According to HSE06 (partly with r2SCAN force constants) + T-matrix and Boltzmann transport, a Pb_Si center in 4H-CSi in #186 (polytype 4H, site Si_h, charge state 0, N_def = 1E20 cm^-3) (remark: the same calculation in r2SCAN missed its lab check; from a small supercell, whose images affect the defect strongly) has an average inverse relaxation time for phonon-defect scattering at 2 THz (mass term only) of 5.0 ns⁻¹, an average inverse relaxation time for phonon-defect scattering at 3 THz (mass term only) of 72 ns⁻¹, an average inverse relaxation time for phonon-defect scattering at 4 THz (mass term only) of 870 ns⁻¹, an average inverse relaxation time for phonon-defect scattering at 6 THz (mass term only) of 130 ns⁻¹, an average inverse relaxation time for phonon-defect scattering at 8 THz (mass term only) of 62 ns⁻¹ and an average inverse relaxation time for phonon-defect scattering at 12 THz (mass term only) of 70 ns⁻¹.
At the PBEsol (partly with r2SCAN force constants) + T-matrix and Boltzmann transport level, a P_Al center in corundum (Al₂O₃) (q = +2, n_def = 1 × 10²⁰ cm⁻³, no scattering by free carriers) (remark: the same calculation in r2SCAN missed its lab check on dopants that give free carriers) shows an average inverse relaxation time for phonon-defect scattering at 2 THz (mass term only) of 0.0018 ns⁻¹, an average inverse relaxation time for phonon-defect scattering at 3 THz (mass term only) of 0.010 ns⁻¹, an average inverse relaxation time for phonon-defect scattering at 4 THz (mass term only) of 0.037 ns⁻¹, an average inverse relaxation time for phonon-defect scattering at 6 THz (mass term only) of 0.35 ns⁻¹, an average inverse relaxation time for phonon-defect scattering at 8 THz (mass term only) of 2.0 ns⁻¹ and an average inverse relaxation time for phonon-defect scattering at 12 THz (mass term only) of 2.6 ns⁻¹.
At the PBEsol (partly with r2SCAN force constants) + T-matrix and Boltzmann transport level, an In_Ga center in β-Ga₂O₃ (neutral defects on octahedrally coordinated Ga sites at 1×10²⁰ cm⁻³) (remark: the same calculation in r2SCAN missed its lab check) shows an average inverse relaxation time for phonon-defect scattering at 1.5 THz (mass term only) of 0.25 ns⁻¹, an average inverse relaxation time for phonon-defect scattering at 2 THz (mass term only) of 1.2 ns⁻¹, an average inverse relaxation time for phonon-defect scattering at 3 THz (mass term only) of 12 ns⁻¹, an average inverse relaxation time for phonon-defect scattering at 4 THz (mass term only) of 22 ns⁻¹ and an average inverse relaxation time for phonon-defect scattering at 6 THz (mass term only) of 10 ns⁻¹.
At the PBEsol (partly with r2SCAN force constants) + T-matrix and Boltzmann transport level, a Cu_Ga center in AsGa (q = -2, n_def = 1 × 10²⁰ cm⁻³, no scattering by free carriers) (remark: the same calculation in r2SCAN missed its lab check on dopants that give free carriers; the change in the bonds probably reaches beyond the atoms calculated) shows an average inverse relaxation time for phonon-defect scattering at 0.5 THz (mass term only) of 0.00011 ns⁻¹, an average inverse relaxation time for phonon-defect scattering at 1 THz (mass term only) of 0.0022 ns⁻¹, an average inverse relaxation time for phonon-defect scattering at 1.5 THz (mass term only) of 0.021 ns⁻¹, an average inverse relaxation time for phonon-defect scattering at 2 THz (mass term only) of 0.18 ns⁻¹, an average inverse relaxation time for phonon-defect scattering at 3 THz (mass term only) of 0.41 ns⁻¹ and an average inverse relaxation time for phonon-defect scattering at 4 THz (mass term only) of 0.067 ns⁻¹.
According to HSE06 (partly with r2SCAN force constants) + T-matrix and Boltzmann transport, a P_In center in GaInO₄Zn in #160 (ordered approximant, net defect charge +2 e, 1×10²⁶ defects/m³, e-ph scattering omitted) (remark: the same calculation in r2SCAN missed its lab check on dopants that give free carriers; the real, disordered material conducts heat much less well) has an average inverse relaxation time for phonon-defect scattering at 0.5 THz (mass term only) of 0.0075 ns⁻¹, an average inverse relaxation time for phonon-defect scattering at 1 THz (mass term only) of 0.11 ns⁻¹, an average inverse relaxation time for phonon-defect scattering at 1.5 THz (mass term only) of 0.56 ns⁻¹, an average inverse relaxation time for phonon-defect scattering at 2 THz (mass term only) of 1.4 ns⁻¹, an average inverse relaxation time for phonon-defect scattering at 3 THz (mass term only) of 11 ns⁻¹ and an average inverse relaxation time for phonon-defect scattering at 4 THz (mass term only) of 24 ns⁻¹.
At the r2SCAN + T-matrix and Boltzmann transport level, a N_O center in MgO (q = -1, n_def = 1 × 10²⁰ cm⁻³, no scattering by free carriers) (remark: this method missed its lab check on dopants that give free carriers) shows an average inverse relaxation time for phonon-defect scattering at 2 THz (mass term only) of 0.00055 ns⁻¹, an average inverse relaxation time for phonon-defect scattering at 3 THz (mass term only) of 0.0026 ns⁻¹, an average inverse relaxation time for phonon-defect scattering at 4 THz (mass term only) of 0.0078 ns⁻¹, an average inverse relaxation time for phonon-defect scattering at 6 THz (mass term only) of 0.033 ns⁻¹, an average inverse relaxation time for phonon-defect scattering at 8 THz (mass term only) of 0.050 ns⁻¹ and an average inverse relaxation time for phonon-defect scattering at 12 THz (mass term only) of 3.4 ns⁻¹.
At the HSE06 (partly with r2SCAN force constants) + T-matrix and Boltzmann transport level, a C_Sn center in rutile O₂Sn in #136 (1×10²⁰ cm⁻³ neutral defects, carbon relaxed off-site into a vacancy–interstitial-like configuration) (remark: the same calculation in r2SCAN missed its lab check) shows an average inverse relaxation time for phonon-defect scattering at 1.5 THz (mass term only) of 0.55 ns⁻¹, an average inverse relaxation time for phonon-defect scattering at 2 THz (mass term only) of 1.7 ns⁻¹, an average inverse relaxation time for phonon-defect scattering at 3 THz (mass term only) of 8.9 ns⁻¹, an average inverse relaxation time for phonon-defect scattering at 4 THz (mass term only) of 29 ns⁻¹, an average inverse relaxation time for phonon-defect scattering at 6 THz (mass term only) of 63 ns⁻¹ and an average inverse relaxation time for phonon-defect scattering at 8 THz (mass term only) of 33 ns⁻¹.
At the PBEsol (partly with r2SCAN force constants) + T-matrix and Boltzmann transport level, a Be_Ge center in zinc blende GeSi in #216 (ordered approximant, net defect charge -2 e, 1×10²⁶ defects/m³, e-ph scattering omitted) (remark: the same calculation in r2SCAN missed its lab check on dopants that give free carriers; from a small supercell, whose images affect the defect strongly; the real, disordered material conducts heat much less well) shows an average inverse relaxation time for phonon-defect scattering at 0.5 THz (mass term only) of 0.0089 ns⁻¹, an average inverse relaxation time for phonon-defect scattering at 1 THz (mass term only) of 0.14 ns⁻¹, an average inverse relaxation time for phonon-defect scattering at 1.5 THz (mass term only) of 0.72 ns⁻¹, an average inverse relaxation time for phonon-defect scattering at 2 THz (mass term only) of 2.7 ns⁻¹, an average inverse relaxation time for phonon-defect scattering at 3 THz (mass term only) of 26 ns⁻¹ and an average inverse relaxation time for phonon-defect scattering at 4 THz (mass term only) of 62 ns⁻¹.
At the PBEsol (partly with r2SCAN force constants) + T-matrix and Boltzmann transport level, a Fe_Al center in AlN (defect charge +1, spin moment 4 μB, concentration 1·10²⁰ cm⁻³, neglecting scattering by free electrons and holes) (remark: the same calculation in r2SCAN missed its lab check on dopants that give free carriers; leaves out scattering by the defect's spin or reorientation; the force constants are rough; sensitive to a small gap between the defect's levels) shows an average inverse relaxation time for phonon-defect scattering at 2 THz (mass term only) of 0.17 ns⁻¹, an average inverse relaxation time for phonon-defect scattering at 3 THz (mass term only) of 1.1 ns⁻¹, an average inverse relaxation time for phonon-defect scattering at 4 THz (mass term only) of 4.7 ns⁻¹, an average inverse relaxation time for phonon-defect scattering at 6 THz (mass term only) of 69 ns⁻¹, an average inverse relaxation time for phonon-defect scattering at 8 THz (mass term only) of 47 ns⁻¹ and an average inverse relaxation time for phonon-defect scattering at 12 THz (mass term only) of 37 ns⁻¹.
According to HSE06 (partly with r2SCAN force constants) + T-matrix and Boltzmann transport, Y on Ge's site in diamond-cubic Ge in Fd-3m (charge +1, Y relaxed off the site, no free-carrier scattering, 1e20 defects/cm³) (remark: the same calculation in r2SCAN missed its lab check on dopants that give free carriers; from a small supercell, whose images affect the defect strongly; rough, as an atom is too loosely held to be harmonic) has an average inverse relaxation time for phonon-defect scattering at 0.5 THz (mass term only) of 0.00053 ns⁻¹, an average inverse relaxation time for phonon-defect scattering at 1 THz (mass term only) of 0.0099 ns⁻¹, an average inverse relaxation time for phonon-defect scattering at 1.5 THz (mass term only) of 0.074 ns⁻¹, an average inverse relaxation time for phonon-defect scattering at 2 THz (mass term only) of 0.68 ns⁻¹, an average inverse relaxation time for phonon-defect scattering at 3 THz (mass term only) of 1.5 ns⁻¹ and an average inverse relaxation time for phonon-defect scattering at 4 THz (mass term only) of 0.70 ns⁻¹.
At the PBEsol (partly with r2SCAN force constants) + T-matrix and Boltzmann transport level, a Ga_In center in InP (1 × 10²⁰ neutral defects per cubic centimeter) (remark: the same calculation in r2SCAN missed its lab check) shows an average inverse relaxation time for phonon-defect scattering at 0.5 THz (mass term only) of 0.0091 ns⁻¹, an average inverse relaxation time for phonon-defect scattering at 1 THz (mass term only) of 0.20 ns⁻¹, an average inverse relaxation time for phonon-defect scattering at 1.5 THz (mass term only) of 2.0 ns⁻¹, an average inverse relaxation time for phonon-defect scattering at 2 THz (mass term only) of 15 ns⁻¹ and an average inverse relaxation time for phonon-defect scattering at 3 THz (mass term only) of 17 ns⁻¹.
At the HSE06 (partly with r2SCAN force constants) + T-matrix and Boltzmann transport level, a S_C center in cubic diamond (C) (q = +2, n_def = 1 × 10²⁰ cm⁻³, no scattering by free carriers) (remark: the same calculation in r2SCAN missed its lab check on dopants that give free carriers; from a small supercell, whose images affect the defect strongly) shows an average inverse relaxation time for phonon-defect scattering at 4 THz (mass term only) of 0.12 ns⁻¹, an average inverse relaxation time for phonon-defect scattering at 6 THz (mass term only) of 0.75 ns⁻¹, an average inverse relaxation time for phonon-defect scattering at 8 THz (mass term only) of 3.1 ns⁻¹, an average inverse relaxation time for phonon-defect scattering at 12 THz (mass term only) of 42 ns⁻¹, an average inverse relaxation time for phonon-defect scattering at 16 THz (mass term only) of 130 ns⁻¹ and an average inverse relaxation time for phonon-defect scattering at 24 THz (mass term only) of 63 ns⁻¹.